First-principles data

AlPd14Nb (space group P4/mmm, no. 123), neutral niobium-on-palladium antisite defect (NbPd) (site 1 of 5), 32-atom supercell by r2SCAN => density of states within about 0.4 eV of the Fermi level 0.772 states/eV per atom
ZrNiCu4 (space group F-43m) by r2SCAN => density of states within about 0.4 eV of the Fermi level 0.466 states/eV per atom
WNbCo3Al3 (space group P4mm) by MS1 (remark: doubtful: a missing or small moment may come from starting with too little spin, or none) => density of states within about 0.4 eV of the Fermi level 0.782 states/eV per atom
Al4NiCoRu2 (space group P4/mmm, no. 123), iridium atom occupying a ruthenium lattice site (IrRu) (site 1 of 2), 1 of 8 replaced by r2SCAN => density of states within about 0.4 eV of the Fermi level 0.231 states/eV per atom